Q: What does r²SCAN+SOC give for Cu4Pd4Fe [I4/mmm]?
A: The m_orb(Fe) for M ∥ c is 0.047 Bohr magnetons, the m_orb(Pd) for M ∥ c is 0.021 Bohr magnetons and the Fe orbital moment for magnetization along the a axis is 0.046 Bohr magnetons.

Q: What does r²SCAN+SOC give for TcAg2I6 [R-3]?
A: The orbital magnetic moment of technetium with spins along [−0.79 1 0.42] is 0.122 Bohr magnetons, the orbital magnetic moment of iodine with spins along [−0.79 1 0.42] is 0.012 Bohr magnetons, the orbital magnetic moment of technetium with spins along [1 0.93 0] is 0.123 Bohr magnetons and the orbital magnetic moment of iodine with spins along [1 0.93 0] is -0.003 Bohr magnetons.

Task: estimate the r²SCAN+SOC result for Sr3Fe2TeO9 [P-3c1].
Answer: m_orb(Fe) for M ∥ c 0.017 Bohr magnetons and Fe orbital moment for magnetization along the a axis 0.017 Bohr magnetons

Q: What does r²SCAN+SOC give for Sn4MnMg [I4/mcm]?
A: The m_orb(Mn) for M ∥ c is 0.035 Bohr magnetons and the Mn orbital moment for magnetization along the a axis is 0.035 Bohr magnetons.

Task: estimate the r²SCAN+SOC result for MnSrPF [P4/nmm].
Answer: m_orb(Mn) for M ∥ c 0.007 Bohr magnetons and Mn orbital moment for magnetization along the a axis 0.007 Bohr magnetons

Q: What does r²SCAN+SOC give for GeVF5 [C2/c]?
A: The orbital magnetic moment of vanadium with spins along [1 0 −0.16] is -0.043 Bohr magnetons and the orbital magnetic moment of vanadium with spins along [0.38 0 1] is -0.035 Bohr magnetons.

Task: estimate the r²SCAN+SOC result for SnCrRh2 [P4/mmm].
Answer: m_orb(Cr) for M ∥ c 0.009 Bohr magnetons and Cr orbital moment for magnetization along the a axis 0.016 Bohr magnetons

Q: What does r²SCAN+SOC give for Ag2Pd9V [P4/mmm]?
A: The m_orb(V) for M ∥ c is 0.014 Bohr magnetons and the V orbital moment for magnetization along the a axis is 0.023 Bohr magnetons.

Q: What does r²SCAN+SOC give for Pd2Ni5Fe [I4/mmm]?
A: The m_orb(Fe) for M ∥ c is 0.053 Bohr magnetons, the m_orb(Pd) for M ∥ c is 0.022 Bohr magnetons, the Fe orbital moment for magnetization along the a axis is 0.052 Bohr magnetons and the Pd orbital moment for magnetization along the a axis is 0.019 Bohr magnetons.

Q: What does r²SCAN+SOC give for PbVO(PO4) [P-1]?
A: The V orbital moment for magnetization along [3 0 −1] is -0.044 Bohr magnetons and the orbital magnetic moment of vanadium with spins along [0.79 0.53 1] is -0.040 Bohr magnetons.

Task: estimate the r²SCAN+SOC result for SnMnMgF6 [P312].
Answer: m_orb(Mn) for M ∥ c 0.002 Bohr magnetons and Mn orbital moment for magnetization along [1 −1 0] 0.002 Bohr magnetons

Task: estimate the r²SCAN+SOC result for PtMnBa2O6 [P-3m1].
Answer: m_orb(Mn) for M ∥ c 0.000 Bohr magnetons

Q: What does r²SCAN+SOC give for Au3Co2Zr3 [P-62m]?
A: The m_orb(Co) for M ∥ c is 0.028 Bohr magnetons.

Q: What does r²SCAN+SOC give for Mn2Pt9Ag [P4/mmm]?
A: The m_orb(Mn) for M ∥ c is 0.025 Bohr magnetons and the Mn orbital moment for magnetization along the a axis is 0.026 Bohr magnetons.

Q: What does r²SCAN+SOC give for Pd6FeMn [P4/mmm]?
A: The m_orb(Mn) for M ∥ c is 0.013 Bohr magnetons, the m_orb(Fe) for M ∥ c is 0.059 Bohr magnetons, the Mn orbital moment for magnetization along the a axis is 0.013 Bohr magnetons and the Fe orbital moment for magnetization along the a axis is 0.057 Bohr magnetons.

Q: What does r²SCAN+SOC give for NiIr3 [P4/mmm]?
A: The m_orb(Ni) for M ∥ c is 0.022 Bohr magnetons and the Ni orbital moment for magnetization along the a axis is 0.015 Bohr magnetons.